the study of a defect (r2SCAN, against HSE06's band edges) run on MgAc2GeO6 (Cmc2_1, no. 36), Ru_i center finished: formation energy of the defect with the Fermi level at mid-gap, under growth conditions that favour it = 3.13 eV, E_f(Ru_i) at EF = E_VBM + Eg/2 with μ_Ru at its elemental value = 3.13 eV
DFT-r2SCAN run on SnPd2La2 (P4/mbm, no. 127) finished: net magnetization = 0.00 μB/atom
r2SCAN+rVV10 run on (100) monoclinic Bi2Rh surface finished: E_vac − EF = 4.47 eV
r2SCAN+rVV10 run on ordered Sr0.5Ca0.5HfO3 (Pmc2_1, no. 26) finished: mass density = 7.37 g cm⁻³, formation energy with respect to competing phases = 10 meV/atom, cohesion energy = 7.17 eV atom⁻¹